Computed values

harmonic transition-state theory on rev-vdW-DF2 predicts that the reaction Rh(CH2CHCHCH2)(Cp)* → Rh(cyclo[CCHCHCHCH])(CH2CHCHCH2)* + H* on Rh(111) precovered with 5.7 NH per nm² (slab cell with a surface area of 1.57 nm²) (remark: this method missed its lab check on clean surfaces' barriers; an adsorbate's ring lies on the surface, and has nearly left its metal; an adsorbed state may be short-lived; may be too fast, as any rise to the separated fragments isn't counted) has a log10 of the forward rate coefficient in s⁻¹ at 200 °C of 9.6, a log10 of the forward rate coefficient in s⁻¹ at 300 °C of 10.2 and a log10 of the forward rate coefficient in s⁻¹ at 400 °C of 10.6.
harmonic transition-state theory on r2SCAN+rVV10//rev-vdW-DF2 gives CH2NH2* → CH2* + NH2* on Al/Ru-terminated RuAl(110) (remark: the same calculation in rev-vdW-DF2 missed its lab check on barriers; the slab's lower magnetic state isn't used; further bonds break past the saddle) a log10 of the forward rate coefficient in s⁻¹ at 200 °C of 5.8, a log10 of the forward rate coefficient in s⁻¹ at 300 °C of 7.1, a log10 of the forward rate coefficient in s⁻¹ at 400 °C of 8.0 and a log10 of the reverse reaction rate per site in s⁻¹ at unit coverages and 300 °C of 2.2.
harmonic transition-state theory on r2SCAN+rVV10//rev-vdW-DF2 gives the reaction Cu(P(CH3)3)(Cp)* → Cu(cyclo[CCHCHCHCH])(P(CH3)3)* + H* on Al/Cu-terminated θ-CuAl2(101) (remark: the same calculation in rev-vdW-DF2 missed its lab check on barriers; a bond is so stretched that an adsorbate may be little more than its pieces) a log10 of the forward rate coefficient in s⁻¹ at 200 °C of 2.8, a log10 of the forward rate coefficient in s⁻¹ at 300 °C of 4.6 and a log10 of the forward rate coefficient in s⁻¹ at 400 °C of 5.9.
harmonic transition-state theory on rev-vdW-DF2 predicts that cleavage of iodine from surface-bound Al(CH2CHCH2)I, with Al(CH2CHCH2) and I both staying adsorbed, on Ni2Al3(10-11) terminated by aluminum (remark: this method missed its lab check on barriers) has a log10 of the forward rate coefficient in s⁻¹ at 200 °C of 10.6, a log10 of the forward rate coefficient in s⁻¹ at 300 °C of 10.9, a log10 of the forward rate coefficient in s⁻¹ at 400 °C of 11.1 and a log10 of the reverse reaction rate per site in s⁻¹ at unit coverages and 300 °C of 10.2.